Calculated properties

Crystal, Symmetry, Case, Method, Formation energy from the elements [eV/atom], measured
Ca4Ga2N, "I4_1/amd, #141", -, DFT (r2SCAN), -0.7, -
Cs4SeBr2, I41/amd, -, r2SCAN+rVV10, -1.7, -
AlOs3V2, "P-3m1, #164", -, DFT (r2SCAN), -0.5, -
Ti(CO3)2, P21/c, -, r2SCANh, -2.0, -
Cu4O9P2, "P-1, #2", -, DFT (r2SCAN), -1.5, -
FePd9Ti2, "P4/mmm, #123", -, DFT (r2SCAN), -0.5, -
defect chalcopyrite Al2HgSe4, -, -, r2SCAN+rVV10, -0.8, -
Ca48HfGe7O64, Fm-3m, -, DFT (r2SCAN), -3.0, -
BC7Hf8, "Fm-3m, #225", NM calculation, DFT (r2SCAN), -1.0, -
Fe3Pd5, "Cmmm, #65", -, DFT (r2SCAN), -0.1, -
CaCu2O2, I41/amd, -, DFT (r2SCAN), -1.5, -
Cr3GeN, "P-42_1m, #113", -, DFT (r2SCAN), -0.3, -
ordered Ge0.0625Si0.9375F4, "P-43m, #215", -, DFT (r2SCAN), -3.3, -
Mn3Zn5, "Cmmm, #65", -, DFT (r2SCAN), -0.1, -
orthorhombic zinc monoantimonide, -, -, r2SCANh, -0.1, formation enthalpy -0.0987 eV/atom (298 K)
Sr3Sc(BO3)3, R-3, -, DFT (r2SCAN), -3.2, -